Calculated properties

monoclinic hafnium dioxide (space group P21/c), interstitial silver atom, net spin 0 μB at charge +3 and 1 μB at charge +2; HISS (remark: such values missed their lab check); vertical emission energy if radiative (electron capture at charge +3): 3.79 eV; vertical photoionization energy (electron release from charge +2): 6.29 eV